Calculated properties

Task: estimate the HSE06 on r²SCAN geometries result for an O atom (neighbours Ga at 1.89 Å (which has 4 O), Ga at 1.89 Å (4 O), Ga at 1.90 Å (3 O); 5.6 Å from the defect) at an O vacancy holding one H (charge 0; as H on metal; the missing O was bonded to 3 Ga; nearest metals Ga at 1.7 Å, Ga at 1.8 Å, Ga at 2.4 Å, Ga at 3.0 Å and Ga at 3.2 Å) in amorphous Ga2O3 (remark: not checked against measurements; a learned potential made the glass; this form is never the stable one in HSE06).
Answer: A_iso(¹⁷O) -106 MHz, ¹⁷O hyperfine coupling Axx (smallest-magnitude principal value) -84.0 MHz, ¹⁷O hyperfine tensor eigenvalue of second-largest magnitude -85.0 MHz and largest-magnitude principal value of the ¹⁷O hyperfine tensor -150 MHz